Simulation summary

A Fe_Ga center in ZnInGaO4 (indium gallium zinc oxide) (space group R3m) was studied in r2SCAN meta-GGA, where its Bader charge on Fe for defect charge state q = +1 equals 1.89 e and its Bader charge on Fe for defect charge state q = 0 equals 1.83 e.
Fe on Ge's site in cristobalite-like GeSe2 (space group I-42d) was studied in r²SCAN+rVV10, where its Bader charge on Fe for defect charge state q = +1 equals 0.95 e, its Bader charge on Fe for defect charge state q = 0 equals 0.99 e, its Bader charge on Fe for defect charge state q = -1 equals 1.05 e and its Bader charge on Fe for defect charge state q = -2 equals 0.91 e.
Fe on Ga's site in CuAu-ordered GaAlAs2 (space group P-4m2) (an ordered alloy) was studied in r2SCAN meta-GGA, where its Bader charge on Fe for defect charge state q = 0 equals 0.86 e and its Bader charge on Fe for defect charge state q = -1 equals 0.75 e.
Interstitial Fe in B4C (space group Cm) was studied in r2SCAN meta-GGA (remark: this charge state isn't settled), where its Bader charge on Fe for defect charge state q = +2 equals 0.89 e.